## Sr2V0.875Ti0.125O4 [No. 139], statistically disordered mixed crystal
r2SCAN+U results
alloy mixing energy E_mix: -0.7 meV atom⁻¹
alloy interaction parameter: -0.047 eV per shared site
total spin moment per atom: 0.00 μB/atom
mass per unit volume: 5.14 g cm⁻³
unit-cell volume increase over the Vegard value: 0.0 %

## V2Fe3Ge2 [R3m], (10-11) surface, ending in Ge over Fe, V, Fe, Ge and Fe, from the bulk band edges
r²SCAN results
ionisation energy: 4.7 eV